Within B3LYP-D4/C-PCM, the intermediate in the aqueous cleavage of the B-O bond of [B(OH)3-OSiH3]⁻ (a cluster model of borosilicate glass) by HF (3 further explicit waters, etchant at 1 mol/L, dissociative path; at this point: with the bond broken and nothing in its place) is found to have a length of the B–O bond to the leaving group of 4.366 Å.
Within rev-vdW-DF2, an adlayer of ZrCp on Al-terminated D023-ZrAl3(110) (simulation cell of 1.47 nm² in the surface plane) (remark: not checked against measurements; a forced packing, past saturation) is found to have a mean reaction energy per adsorbate for forming the adlayer from Zr(s), CH$_4$(g) and H$_2$(g), at 4.8 nm⁻² of 4.47 eV and a mean reaction energy per adsorbate for forming the adlayer from Zr(s), CH$_4$(g) and H$_2$(g), at 5.4 nm⁻² of 4.80 eV.
the reaction Al(CH3)2Cl* → Al(CH3)Cl* + CH3* on Al-terminated θ-CuAl2(001) precovered with 2.2 hfac per nm² (1.83 nm² cell, hfac: hexafluoroacetylacetonate) was studied in harmonic transition-state theory on optB88-vdW//rev-vdW-DF2 (remark: the same calculation in rev-vdW-DF2 missed its lab check on clean surfaces' barriers; the layer has a lower arrangement that the search missed; counts from the reactant's rearranged layer; the top may be too high, as its layer is in a higher form than the reactant's; the search may have missed a lower arrangement of the layer; may be too fast, as any rise to the separated fragments isn't counted), where its log10 of the reactive uptake coefficient at 300 °C, excluding site blocking by the layer equals -2.7.
the gas-phase ligand exchange Cu(iPr-amd) + SiCl4 → CuCl + SiCl3N(C(CH3)(NCH(CH3)2))(CH(CH3)2) (iPr-amd: N,N'-diisopropylacetamidinate) was studied in ωB97M-V//ωB97X-D3(BJ), where its Eckart tunneling coefficient of the highest-lying transition state at 100 °C equals 1, its Eckart tunneling coefficient of the highest-lying transition state at 200 °C equals 1, its Eckart tunneling coefficient of the highest-lying transition state at 300 °C equals 1 and its Eckart tunneling coefficient of the highest-lying transition state at 400 °C equals 1.
Within r2SCAN on HSE06 geometries, a Li interstitial adjacent to a Cu substitutional on Zn (Li$_{\mathrm{i}}$–Cu$_{\mathrm{Zn}}$) in wurtzite zinc oxide (charge +1, spin 1/2, about C1 symmetry, nucleus: O with 4 Zn at 1.96 to 1.98 Å, 4.79 Å from the atom with the most spin) (remark: in a test radical the isotropic part was over 25% off the all-electron value) is found to have a Fermi contact hyperfine coupling a$_{iso}$ of ¹⁷O of -1.83 MHz and an electron–nuclear dipolar coupling constant T for ¹⁷O (A∥ = A$_{iso}$ + 2T) of -1.14 MHz.
An O atom (bonded to 3 In and 1 Zn; 3.65 Å from the defect) at interstitial H (charge -1; as H on metal; nearest metals Zn at 1.7 Å, Zn at 1.9 Å, In at 2.3 Å, Ga at 2.4 Å and Zn at 3.1 Å) in amorphous In-Ga-Zn oxide (In:Ga:Zn = 5:1:3) was studied in r2SCAN (remark: such values missed their lab check; a learned potential made the glass; usually not the lowest form at this charge; the sign means little, as η is near 1), where its nuclear quadrupole coupling constant C_Q of ¹⁷O equals 2.11 MHz and its asymmetry parameter η of the electric field gradient tensor equals 0.96.
Within HSE06, Ge on Hf's site near the interface of monoclinic HfO2(001) on amorphous SiO2 (d = 0.5 Å from interface 2 into the monoclinic HfO$_2$ layer, site with 7 O nearest neighbours) (remark: one site in one model) is found to have a net spin magnetic moment in charge state +2 of 0.00 μ_B, a d$_{min}$ of the Ge atom (bond to O, q = +2) of 1.709 Å and an IAO partial charge on Ge (charge state +2) of 1.65 e.
An O atom (bonded to 2 Si at 1.62 Å with an angle of 141°; 2.0 Å from the defect's centre; 1.8 Å into the amorphous SiO2 from the interface) at a Si dangling bond (backed by two O and one Si) with added F (charge 0; 1.7 Å into the amorphous SiO2 from the interface) in a stack of SiO$_2$/Si$_{0.75}$Ge$_{0.25}$(110) strained to Si was studied in r2SCAN ΔSCF on HSE06 geometries (remark: atoms' shifts narrowly missed their lab check; one small model of the interface), where its O 1s chemical shift relative to the same atom in the absence of the defect equals 0.20 eV.
An O atom (bonded to 2 Ga and 2 Zn at 1.91 to 2.10 Å) in amorphous ternary oxide containing gallium and zinc in a mole ratio of 2 to 1 (quenched sample no. 7, free of defects) was studied in r2SCAN with semicore states (remark: such values missed their lab check; a learned potential made the glass), where its nuclear quadrupole coupling constant C_Q of ¹⁷O equals 3.18 MHz.
Within LAK on r2SCAN geometries, an O atom (bonded to 4 Zn; 2.60 Å from the defect) at an O vacancy (charge +2; the missing O was bonded to 1 Ga and 2 Zn; nearest metals Zn at 1.9 Å, Ga at 2.2 Å, Zn at 2.6 Å, Ga at 3.2 Å and Ga at 3.9 Å) in amorphous ternary oxide containing gallium and zinc in a mole ratio of 1 to 2 (remark: such values missed their lab check; a learned potential made the glass; includes a lasting rearrangement of the glass) is found to have a nuclear quadrupole coupling constant C_Q of ¹⁷O of 4.75 MHz.
An O atom (bonded to 3 In and 1 Zn; 3.22 Å from the defect) at an O vacancy (charge +2; the missing O was bonded to 3 In; nearest metals In at 2.1 Å, In at 2.1 Å, In at 2.7 Å, Zn at 3.0 Å and In at 3.8 Å) in amorphous ternary oxide containing indium and zinc in a mole ratio of 5 to 1 was studied in LAK on r2SCAN geometries (remark: such values missed their lab check; a learned potential made the glass), where its nuclear quadrupole coupling constant C_Q of ¹⁷O equals 1.40 MHz.
Within PBEsol on HSE06 geometries, the O self-interstitial adjacent to a Sn substitutional on Ga (O$_{\mathrm{i}}$–Sn$_{\mathrm{Ga}}$) in monoclinic gallium oxide (charge 0, spin 1/2, on the Ga site with 6 O at a mean 2.00 Å, about C1 symmetry, nucleus: Ga with 5 O at 1.83 to 2.22 Å, 2.22 Å from the atom with the most spin) (remark: this charge is never the stable one; the isotropic part lacks core polarization) is found to have an isotropic hyperfine parameter a(⁶⁹Ga) of -47.4 MHz and a b(⁶⁹Ga) (axial hf term, A∥ = a + 2b) of -0.76 MHz.
Within PBEsol ΔSCF on r2SCAN+rVV10 geometries, an F atom (in CF; bonded to C) of reacted CF2 (split into CF (on Co) and F (on Co)) on bare (0001)-oriented cobalt surface (areal coverage of 1.19 per square nanometer) (remark: not checked against measurements; other products may be lower) is found to have a F 1s binding energy shift relative to F bonded to C in gas-phase CF$_2$ (work function of the adsorbate-free surface added) of -4.45 eV.
Within ωB97X-D3(BJ), the product complex of the gas-phase protolysis Rh(EtCp)(CO)2 + HBr → RhBr(CO)2 + EtCpH (singlet; EtCpH: 1-ethylcyclopentadiene) is found to have a H-C bond distance (bond that forms during the reaction) of 1.10 Å and a Mayer bond index of the H-C bond that the reaction creates of 0.92.
Ir(acac)(CO)$_2$* → Ir(CH$_3$C(O)CC(CH$_3$)O)(CO)$_2$* + H* on Ir(211) with 7.7 preadsorbed NH per nm² (1.82 nm² cell, acac: acetylacetonate) was studied in rev-vdW-DF2 (remark: the barrier may be far too high, as the path may not begin at the reactant's lowest pose), where its r(C···H) of the scissile bond in the transition structure equals 1.42 Å, its ν$_{imag}$ of the transition state (magnitude, slab frozen) equals 605 1/cm, its Bader charge on the adsorbate in the transition state (net) equals -0.59 e and its change in forward activation energy on including zero-point energy equals -0.15 eV.
Within HSE06, a Na substitutional on Ca adjacent to a Na substitutional on Ca (Na$_{\mathrm{Ca}}$–Na$_{\mathrm{Ca}}$) in calcium fluoride (CaF$_2$) (space group #225) (charge-state-specific ground-state geometry) (remark: the spin is unsure; not checked against measurements) is found to have a relaxation volume (charge state +1, electron reservoir at the VBM) of 8.6 Å³ and a defect relaxation volume in charge state +1 at E$_F$ = E$_{CBM}$ of 20.8 Å³.
SiCH2CHCH2* dissociation to CH2CHCH2* and Si* on CoSi2(110) with mixed Co/Si termination was studied in optB88-vdW//rev-vdW-DF2 (remark: the same calculation in rev-vdW-DF2 missed its lab check), where its reaction barrier measured from the adsorbed reactant equals 0.83 eV.
Within r2SCAN+rVV10, the etch step (*Ge)SiHCl2 → *GeH + SiCl2(g) (SiCl2 leaving) on Ge(111):H (1 H per top Ge) (periodic slab with a lateral area of 1.25 nm²) (remark: this method missed its lab check on desorption) is found to have a rxn energy (to sep. products) of 2.15 eV.
A gain peak (mostly the O-H stretch of hydrogen-bonded OH bonded to Si) in the infrared difference spectrum (after less before, reacting groups only, field normal to the surface, 20 cm-1 line width) of the step O-HfCl(OH)2* + H2O → O-Hf(OH)3* + HCl (earlier: HfCl4 binds at O-H and loses Cl as HCl, then H2O replaces the grafted group's Cl with OH, releasing HCl (twice)) on (101) surface of α-cristobalite SiO$_2$ with 4.9 Q³ silanols/nm² (lateral cell size 1.6 nm²) was studied in r2SCAN+rVV10 (remark: not checked against measurements; the product may have lower forms), where its gain in integrated IR intensity per cell, taken as that of one line of matching height equals 190 km/mol.
the reaction CH3* → CH2* + H* on Ni/Si-terminated NiSi(111) precovered with 5.2 CH3 per nm² (1.16 nm² cell) was studied in harmonic transition-state theory on rev-vdW-DF2 (remark: this method missed its lab check on clean surfaces' barriers; the layer rearranges into a higher form than its reference, and a lower one may exist), where its log10 of the reverse rate constant in s⁻¹ at 300 °C, per site at unit coverages equals 9.6.
interstitial H near the interface of SiO$_2$ with the polar 4H-SiC faces, (0001) and (000-1) (3.1 Å into the amorphous SiO$_2$ from interface 2, the C face, (000$\bar{1}$), of 4H-SiC against SiO$_2$, bonded to 1 O at charge +1, bonded to 1 O at charge -1) was studied in HSE06 (remark: one site in one model; its rebonding leaves an atom further out short of a bond), where its net spin magnetic moment in charge state +1 equals 0.00 μ_B, its d$_{min}$ of the H atom (bond to O, q = +1) equals 0.957 Å and its IAO partial charge on H (charge state +1) equals 0.39 e.
One N2 molecule in amorphous-phase Nb$_2$O$_5$ was studied in PBE0-D3(BJ) on r2SCAN+rVV10 geometries (remark: not checked against measurements; a learned potential made the glass; in some cells a lower path may be missing), where its 5-cell median of the bottleneck energy on the easiest permeation path through the glass, relative to the permeant in vacuum equals 2.02 eV.
Within r2SCAN-D4//ωB97X-D3(BJ), the gas-phase protolysis Si(CH3)(N(CH3)2)(NH2)2 + NH3 → Si(N(CH3)2)(NH2)3 + CH4 is found to have an enthalpy of reaction at 298 K of -71.7 kJ/mol.
P21/c monoclinic ZrO$_2$ with 12.5% Y and 6.25% Si cation-site substitution and 3.12% compensating O-site vacancies (σ = 0, single SQS configuration, Zr$_{26}$Y$_4$Si$_2$O$_{62}$) was studied in LDA (remark: the monoclinic phase is strongly distorted), where its tr(ε^S)/3 (static, relative) equals 18.6, its lowest principal low-frequency permittivity at constant strain, electronic plus ionic equals 16.5, its intermediate principal static κ at fixed strain equals 18.1 and its ε$_{max}$^S (static, largest principal value) equals 21.3.